Computed values

Formula & Space group & Case & Functional & Result \\
\hline
LaZrAgN & #63 & - & DFT-r2SCAN & density of states within about 0.2 eV of the Fermi level 0.532 states/eV per atom \\
Eu2SnSeTe2 & Immm & - & DFT-r2SCAN & net moment 2.32 μB per atom \\
C$_{2}$N$_{4}$O$_{4}$S$_{3}$ & #15 & pressure: 1.5 GPa & SCAN+rVV10 & hole mass (harmonic mean over directions) 2.423 m_e \\
SiSTe & P2/m & - & r2SCAN+rVV10 & energy of formation -0.26 eV per atom \\